DFT results

inward migration of atomic hydrogen at the (10-11) surface of ruthenium, 10 H adatoms per cell (15.1 per nm²), the least tightly bound one going from its lowest-energy absorbed state up to 2.15 Å deep to the lowest-energy one 2.15–4.3 Å deep, the rest staying on the surface by rev-vdW-DF2 (remark: not checked against measurements; not the effective barrier, as the route passes a lower minimum that would trap the atom) => saddle-point energy relative to the initial site, ZPE not included 0.50 eV
diffusion of subsurface F toward the Si-terminated C54-TiSi2(111) surface, axes a < b < c, 1.5 F atoms/nm², from its most stable site 2.15 to 4.3 Å deep to that up to 2.15 Å deep by rev-vdW-DF2 (remark: not checked against measurements; the clean surface is partly reconstructed; a host atom moved far off its site; a lower route may have been missed; not the effective barrier, as the route passes a lower minimum that would trap the atom) => saddle-point energy relative to the initial site, ZPE not included 0.72 eV
inward migration of O at the IrSi(011) surface with Si termination, axis order b < a < c, weakest-bound atom of the adsorbed O layer, 5.1 nm⁻² or 4 per cell, with the others on the surface, most stable site (depth ≤ 2.15 Å) to most stable site (depth 2.15–4.3 Å) by r²SCAN+rVV10 on rescaled rev-vdW-DF2 geometries (remark: not checked against measurements; the layer reconstructs the surface, and other reconstructions may be lower; a whole plane shifted sideways, so it may depend on the slab's size; metastable, as a structure with another adatom moved lies lower; the saddle leads to a state with a displaced host atom; the saddle leads to a state with another adatom moved; not the effective barrier, as the route passes a lower minimum that would trap the atom) => saddle-point energy relative to the initial site, ZPE not included 1.71 eV
F diffusion away from the bulk at the Si-terminated NiSi2(111) surface, 9.8 fluorine adatoms per square nanometer (5 per cell), all left on the surface but the most weakly bound, which reaches its best buried site no deeper than 2.58 Å from its best site 2.58 to 5.16 Å down by r²SCAN+rVV10 on rescaled rev-vdW-DF2 geometries (remark: not checked against measurements; a whole plane shifted sideways, so it may depend on the slab's size; not the effective barrier, as the route passes a lower minimum that would trap the atom) => saddle-point energy relative to the initial site, ZPE not included 0.59 eV